{"compound": "an In vacancy near the interface of HfO2 on In-terminated InAs(001)", "system": "3.5 Å into the InAs from interface 2, the lower cation-terminated (001) face of InAs against HfO2, at a site bonded to 4 As, Fermi level at the VBM of InAs, against tetragonal In", "method": "HISS", "remark": "one site in one model; not converged with the cell's size; a hybrid's energy for a metal is a doubtful reference; not checked against measurements", "defect formation energy in charge state -1 [eV]": 3.75}
{"compound": "atomic O adsorbed on Ir(211) precovered with 1.6 (Cp) per nm²", "system": "1.82 nm² cell", "method": "r2SCAN+rVV10//rev-vdW-DF2", "remark": "the same calculation in rev-vdW-DF2 missed its lab check on clean surfaces", "formation energy ΔE_f with respect to gaseous H₂O and H₂ [eV]": -0.19}
{"compound": "atomic P adsorbed on Al/Ru-terminated RuAl(110)", "method": "rev-vdW-DF2", "remark": "this method missed its lab check", "formation energy ΔE_f with respect to gaseous PH₃ and H₂ [eV]": -2.03}
{"compound": "Ru(chd) adsorbed on Ru(10-15) precovered with 11.8 O per nm²", "system": "1.35 nm² cell, chd: 1,3-cyclohexadiene", "method": "rev-vdW-DF2", "remark": "this method missed its lab check on clean surfaces; the layer rearranges into a higher form than its reference, and a lower one may exist; the search may have missed a lower arrangement of the layer", "E_form (ref. Ru(s), CH₄(g), H₂(g)) [eV]": 5.33}
{"compound": "CH3CC adsorbed on Si-terminated MnP-type RhSi(011) (axes b < a < c) precovered with 15.2 Si per nm²", "system": "1.58 nm² cell", "method": "rev-vdW-DF2", "remark": "this method missed its lab check on clean surfaces", "formation energy ΔE_f with respect to gaseous CH₄ and H₂ [eV]": 3.32, "change in E_ads with respect to the pristine surface (positive = less strongly bound) [eV]": -0.32}
{"compound": "HCO adsorbed on the Rh(111) surface with 1.9 preadsorbed Cp ligands per nm²", "system": "1.57 nm² cell", "method": "rev-vdW-DF2", "remark": "this method missed its lab check on clean surfaces", "formation energy w.r.t. CH₄(g) + H₂O(g) + H₂(g) [eV]": 1.15}
{"compound": "interstitial oxygen near the interface between amorphous SiO₂ and amorphous InGaZnO₄ in model 2", "system": "6.3 Å into the amorphous InGaZnO4 from interface 2, bonded to 1 Ga + 1 In + 1 Zn at charge +2, bonded to 1 Ga + 1 In + 1 Zn at charge -2, Fermi level at the VBM of amorphous InGaZnO4, against O2 molecules", "method": "HISS", "remark": "one site in one model; the defect moves or rebonds away from this site; its depth differs with its charge; not checked against measurements", "defect formation energy in charge state -1 [eV]": 3.78}
{"compound": "adsorbed CH₃CNCH₃ on Al-terminated NiAl(100)", "method": "RPBE//rev-vdW-DF2", "remark": "the same calculation in rev-vdW-DF2 missed its lab check", "formation energy w.r.t. CH₄(g) + NH₃(g) + H₂(g) [eV]": 2.66}
{"compound": "interstitial indium near the interface between amorphous Al₂O₃ and the underlying amorphous InGaZn₄O₇", "system": "1.6 Å into the amorphous InGaZn4O7 from interface 2, bonded to 5 O at charge +3, bonded to 4 O + 1 Zn at charge +1, Fermi level at the VBM of amorphous InGaZn4O7, against tetragonal In", "method": "DFT-HSE06", "remark": "one site in one model; includes a wider rearrangement of the stack; the defect moves or rebonds away from this site; not converged with the cell's size; its depth differs with its charge; a hybrid's energy for a metal is a doubtful reference; not checked against measurements", "defect formation energy in charge state +3 [eV]": -6.36}
{"compound": "interstitial H near the Si(001)/HfSiO₄ interface", "system": "0.6 Å into the Si from interface 1, the upper (001) face of Si against HfSiO4, bonded to 1 O at charge +1, bonded to 2 Hf at charge -1, Fermi level at the VBM of Si, against H2 molecules", "method": "DFT-r2SCAN", "remark": "one site in one model; its depth differs with its charge; not checked against measurements", "defect formation energy in charge state +1 [eV]": -0.08, "defect formation energy in charge state -1 [eV]": 1.61}
{"compound": "Al(iPr-amd)(CH₃) on the Al-terminated Ni₂Al₃(101̄1) surface", "system": "iPr-amd: N,N'-diisopropylacetamidinate", "method": "RPBE//rev-vdW-DF2", "remark": "the same calculation in rev-vdW-DF2 missed its lab check", "formation energy relative to Al(s), CH₄(g), NH₃(g) and H₂(g) [eV]": 8.05}
{"compound": "SiHCl₂ adsorbed on the Si-terminated TaSi₂(101̄2) surface pre-covered by 6.5 I nm⁻²", "system": "1.53 nm² cell", "method": "optB88-vdW//rev-vdW-DF2", "remark": "the same calculation in rev-vdW-DF2 missed its lab check on clean surfaces; the surface itself rearranges; the layer rearranges into a higher form than its reference, and a lower one may exist; an adsorbed state may be short-lived; the search may have missed a lower arrangement of the layer", "formation energy w.r.t. HCl(g) + SiH₄(g) + H₂(g) [eV]": -1.13, "change in E_ads with respect to the pristine surface (positive = less strongly bound) [eV]": 1.34}
{"compound": "SiHI2 adsorbed on Ru/Si-terminated CsCl-type RuSi(110) precovered with 2.1 tmm per nm²", "system": "0.97 nm² cell, tmm: trimethylenemethane", "method": "RPBE//rev-vdW-DF2", "remark": "the same calculation in rev-vdW-DF2 missed its lab check on clean surfaces", "formation energy w.r.t. HI(g) + SiH₄(g) + H₂(g) [eV]": -1.97, "change in E_ads with respect to the pristine surface (positive = less strongly bound) [eV]": 0.18}
{"compound": "CH3CHCH adsorbed on Ni/Si-terminated NiSi(010) (axes b < a < c)", "method": "RPBE//rev-vdW-DF2", "remark": "the same calculation in rev-vdW-DF2 missed its lab check", "formation energy ΔE_f with respect to gaseous CH₄ and H₂ [eV]": 2.87}
{"compound": "O vacancy in the near-interface region of SiO₂ on strained Si₀.₅Ge₀.₅(001) (matched to Si)", "system": "1.8 Å into the amorphous SiO2 from interface 1, at a site bonded to 2 Si, Fermi level at the VBM of Si0.5Ge0.5, against O2 molecules", "method": "DFT-r2SCAN", "remark": "one site in one model; not checked against measurements", "defect formation energy in charge state 0 [eV]": 5.28}
{"compound": "SiH₂SiH₂ adsorbed on the Si-terminated Mo₃Si(110) surface pre-covered by 17.7 F nm⁻²", "system": "1.35 nm² cell", "method": "r2SCAN+rVV10//rev-vdW-DF2", "remark": "the same calculation in rev-vdW-DF2 missed its lab check on clean surfaces; the surface itself rearranges; only a state on top of the layer, and a chemisorbed one may have been missed", "formation energy ΔE_f with respect to gaseous SiH₄ and H₂ [eV]": 2.01}
{"compound": "Si on Hf's site near the interface of amorphous HfO2 on amorphous InGaZn4O7", "system": "5.4 Å into the amorphous HfO2 from interface 1, at a site bonded to 7 O, Fermi level at the VBM of amorphous InGaZn4O7, against Si and hcp Hf", "method": "HISS", "remark": "one site in one model; not converged with the cell's size; a hybrid's energy for a metal is a doubtful reference; not checked against measurements", "defect formation energy in charge state 0 [eV]": 2.94}
{"compound": "SiH₃SiH₂SiH₂ adsorbed on the PF₃-precovered Si-terminated CoSi₂(111) surface (1.8 PF₃/nm²)", "system": "1.12 nm² cell", "method": "r2SCAN+rVV10//rev-vdW-DF2", "remark": "the same calculation in rev-vdW-DF2 missed its lab check on clean surfaces", "formation energy ΔE_f with respect to gaseous SiH₄ and H₂ [eV]": -1.17}
{"compound": "interstitial Si near the interface of SiO2 on Si(001) (model 3)", "system": "1.0 Å into the amorphous SiO2 from interface 1, bonded to 3 O at charge +2, bonded to 1 H + 3 Si at charge 0, Fermi level at the VBM of Si, against Si", "method": "DFT-HSE06", "remark": "one site in one model; the defect moves or rebonds away from this site; not checked against measurements", "defect formation energy in charge state +1 [eV]": 2.37}
{"compound": "chlorine incorporated in place of oxygen in an amorphous oxide of In, Ga and Zn in the atomic ratio 4:2:3", "system": "at an O site originally bonded to In at 2.05 Å, In at 2.10 Å, In at 2.11 Å, Fermi level at the conduction band minimum, against ½Cl2 and ½O2", "method": "DD-PBE0", "remark": "a learned potential made the glass; not checked against measurements; one site in one model; includes a lasting rearrangement of the glass", "formation energy in charge state +1 [eV]": 1.76}
{"compound": "interstitial oxygen near the interface between amorphous Al₂O₃ and the underlying amorphous In₃GaZn₂O₈", "system": "2.6 Å into the amorphous In3GaZn2O8 from interface 2, bonded to 1 O + 1 Zn at charge +1, bonded to 1 Ga + 1 In + 1 Zn at charge -2, Fermi level at the VBM of amorphous In3GaZn2O8, against O2 molecules", "method": "DFT-r2SCAN", "remark": "one site in one model; not checked against measurements", "defect formation energy in charge state 0 [eV]": 0.77}
{"compound": "C interstitial near the SiO₂/4H-SiC(112̄0) interface", "system": "0.7 Å into the 4H-SiC from interface 2, bonded to 1 C + 3 Si at charge +2, bonded to 1 C + 3 Si at charge -2, Fermi level at the VBM of 4H-SiC, against graphite", "method": "DFT-HSE06", "remark": "one site in one model; not converged with the cell's size; its depth differs with its charge; not checked against measurements", "defect formation energy in charge state +2 [eV]": 0.18}
{"compound": "SiH₃SiHSiH₃ adsorbed on the CH₂CHCH₂-precovered Si-terminated NiSi₂(111) surface (5.2 CH₂CHCH₂/nm²)", "system": "1.15 nm² cell", "method": "r2SCAN+rVV10//rev-vdW-DF2", "remark": "the same calculation in rev-vdW-DF2 missed its lab check on clean surfaces; the surface itself rearranges; the layer has a lower arrangement that the search missed; the search may have missed a lower arrangement of the layer", "formation energy ΔE_f with respect to gaseous SiH₄ and H₂ [eV]": 0.47, "change in E_ads with respect to the pristine surface (positive = less strongly bound) [eV]": 1.37}
{"compound": "O vacancy in the interfacial region of orthorhombic HfO₂(100) on amorphous SiO₂", "system": "5.7 Å into the amorphous SiO2 from interface 1, at a site bonded to 2 Si, Fermi level at the VBM of orthorhombic HfO2, against O2 molecules", "method": "HISS", "remark": "one site in one model; includes a wider rearrangement of the stack; not converged with the cell's size; not checked against measurements", "defect formation energy in charge state -1 [eV]": 12.19, "defect formation energy in charge state -2 [eV]": 17.98}